{"compound": "single Ru adatom at a close-packed step of fcc Co(100)", "method": "RPBE", "remark": "the adatom is metastable, as it's lower once it enters or rearranges the surface", "distance to the nearest Co atom (at the step's foot) [Å]": 2.46, "Bader charge (at the step's foot) [e]": -0.20, "magnitude of its Hirshfeld spin moment (at the step's foot) [μB]": 1.89}